compound; symmetry; case; functional; remark; result
Mo3 N4 V1; P6̄m2, hexagonal; -; hybrid DFT (HSE06); -; density of states within about 0.2 eV of the Fermi level 0.285 states/eV per atom
ordered Cs₁.₅Li₁.₅Bi; R3̄m, rhombohedral; -; MACE-MPA-0 (machine-learned potential); -; "elastic constant C44 6.99 GPa; Poisson's ratio (Hill average) 0.354; longitudinal speed of sound in a polycrystal 2.003 km/s; transverse speed of sound in a polycrystal 0.953 km/s; elastic Debye temperature 91.54 K"
Au2 La1 Pb2; I4/mmm, tetragonal; -; MS2; -; theoretical band gap 0.0 eV
ordered Hf₀.₂₅Zr₀.₅Ti₀.₂₅O₂; P4̄2m, tetragonal; -1% biaxial strain in the (100) plane; DFT (PBEsol); without LO-TO splitting; top optical phonon 735 cm⁻¹
Al1 N3 Sc2; I4/mmm, tetragonal; at 1.5 GPa; DFT (PBEsol); -; theoretical band gap 0.1 eV
Hf1 S6 Ti1 Zr1; P3m1, trigonal; -; rVV10; -; theoretical band gap 0.4 eV
Ag1 Au5 Cd2; I4/mmm, tetragonal; -; hybrid DFT (HSE06); -; volume 18 Å³ per atom
Ba1 In2 Se3 Te1; C2, monoclinic; -1% biaxial strain in the (100) plane; DFT (r2SCAN); -; volume 33 Å³ per atom
Ge1 La1 Pt1; Fdd2, orthorhombic; -; BEEF-vdW; -; volume 24 Å³ per atom
C1 Ca1 F1 O3 Rb1; P6̄m2, hexagonal; -; DFT-LDA; -; static permittivity 7
Lu1 O5 S1 Sb1 Zn2; P1, triclinic; -; DFT (r2SCAN); -; energy of formation -1.9 eV per atom
Ru1 Ti2; P4/mmm, tetragonal; -; DFT (r2SCAN); -; volume 15 Å³ per atom